Q: What does DFT (r2SCAN) give for SrNiCuGe in R3m?
A: The mean Bader basin volume V_Bader of Sr is 20.6 Å³, the mean Bader basin volume V_Bader of Ni is 17.6 Å³, the mean Bader basin volume V_Bader of Cu is 17.5 Å³ and the mean Bader basin volume V_Bader of Ge is 23.0 Å³.

Task: estimate the r2SCAN+rVV10 result for monoclinic PtSrBa in C2/m.
Answer: dip position in the reflection spectrum 450 nm and reflectivity at the dip wavelength 23 %

Task: estimate the DFT (r2SCAN) result for hexagonal RuVB in P-62m.
Answer: unscreened Drude ħω_p 2.72 eV, smallest principal value of unscreened ħω_p 2.12 eV, ħω of the lowest plasmon 11.27 eV, total solar absorptance of an opaque surface 43 %, T_vis of a 10 nm film 11 % and width of the photon-energy range with hyperbolic dispersion 0.00 eV

Task: estimate the DFT (r2SCAN) result for trigonal Re2CaBa3O9 in P-3m1.
Answer: computed Eg 0.00 eV